Calculated properties

| formula | space group | system | theory | remark | result |
|---|---|---|---|---|---|
| hexagonal V5Cr | P6_3/mmc, hexagonal | - | DFT-LDA | - | density of states within about 0.4 eV of the Fermi level 0.756 states/eV per atom |
| rhombohedral Ir2PdNi(11-20) | R-3m, rhombohedral | t_film = 8.1 Å | DFT (PBEsol) | - | surface energy 2.8 J/m² |
| monoclinic CdHg4ZnS6(010) | Cm, monoclinic | t_film = 18.4 Å | HISS | - | electron affinity 4.8 eV |
| VPd3 | Pm-3m | Ag substituting for V, 1 in 8 | DFT (r2SCAN) | - | substitution energy 0.5 eV |
| trigonal Bi2Sb4SeTe8 | P3m1, trigonal | - | r²SCAN+D3(BJ) | - | lattice constant a 4.291 Å; lattice constant c 30.76 Å |
| Ca3MgIn | Cmcm | (001) surface, 5.4 Å film | DFT-LDA | - | density of states within about 0.2 eV of the Fermi level 0.795 states/eV per atom |
| orthorhombic Ca2Co2CuO5 | Amm2, orthorhombic | - | DFT (r2SCAN) | - | volume 12 Å³ per atom |
| MgScPt4Si2 | Amm2 | neutral Pt-on-Si antisite (6-fold site), 24-atom cell, from the pure elements | hybrid DFT (HSE06) | doubtful: it includes the strain energy of another functional's geometry | defect formation energy 2.3 eV |
| trigonal Y3Rh2AuZn3 | P31m, trigonal | - | DFT (PBEsol) | - | density of states within about 0.4 eV of the Fermi level 0.570 states/eV per atom |
| cubic KO3Ta | - | titanium substituting for potassium, substituted fraction x = 1/8 | DFT (r2SCAN) | doubtful: a label or description may not fit the structure that was computed | mean distance from the doped site to its 12 nearest neighbours 2.717 Å |
| Ti2Co3NiSi3Ge | P1 | - | DFT (PBEsol) | - | density of states within about 0.4 eV of the Fermi level 0.712 states/eV per atom; energy of mixing from Ti2Co3NiSi4 and Ti2Co3NiGe4 in the C222 structure 1.318 meV/atom |
| monoclinic SiO2 | C2/m, monoclinic | C_O center (site 8 of 8), 1/24 substitution | r²SCAN+D3(BJ) | - | substitution energy 8.0 eV |
| tetragonal Rb2MoOBr5 | I4mm, tetragonal | - | PBEsol+DMFT | - | largest lasting moment of a d shell in the paramagnet 0.933 μB; largest instantaneous moment of a d shell 1.762 μB |
| orthorhombic CdTe(001) | Pnma, orthorhombic | t_film = 7.7 Å | Stillinger-Weber (force field) | doubtful: the cells may differ in a second way, such as a distortion that only some of them made, so their differences needn't come from the stated change | surface energy 0.2 J/m² |
| tetragonal MnPt8 | I4/mmm, tetragonal | Ni_Pt center (next to 1 Mn and 11 Pt), 1/24 substitution | DFT (r2SCAN) | - | lattice constant a 8.311 Å; lattice constant c 3.911 Å; mean distance from the doped site to its 12 nearest neighbours 2.746 Å; change in volume per atom -0.856 % |
| tetragonal HgBa2CuO4 | P4/mmm, tetragonal | V_Hg (q = 0) center, 32 atoms per supercell | DFT (r2SCAN) | - | density of states within about 0.4 eV of the Fermi level 0.245 states/eV per atom |